Computed values

tetragonal Li$_2$BaBi$_2$ (I4/mmm) by r2SCAN+rVV10 -> density 6.79 g/cm³, energy above competing phases -21 meV/atom, cohesive energy 2.95 eV/atom, states at Fermi level 0.36 per eV per atom
K-Ni-Ga compound KNiGa8 (No. 225) by DFT-r2SCAN -> density 5.38 g/cm³, energy above competing phases 101 meV/atom, cohesive energy 2.94 eV/atom, states at Fermi level 0.17 per eV per atom